Calculated properties

formula, symmetry, system, method, ΔE_f [eV atom⁻¹]
GaBi25O40, P23, no spin, r2SCAN, -1.3
LiVO3, C2/c, -, r2SCAN, -2.5
Li3SrAlO4, P-1, -, r2SCAN+rVV10, -2.7
AlRuF6, P21/c, -, r2SCAN, -2.8
Al4Ac, I4/mmm, -, PBEsol, -0.3
OsRa2O6, P-3m1, -, r2SCAN, -2.1
WTaHf3Si3N, P-31m, -, r2SCAN, -1.0
Zr5In2C3H2, P3m1, -, r2SCAN, -0.8
ordered RuGe0.5Si0.5, Fm-3m, -, r2SCAN, -0.4
In3As5O12, I-43m, -, r2SCAN, -1.5
Sr16Ca7TiGeW7O48, P1, -, r2SCANh, -3.0
TlW6Ta13, P4/nmm, -, r2SCAN+rVV10, 0.0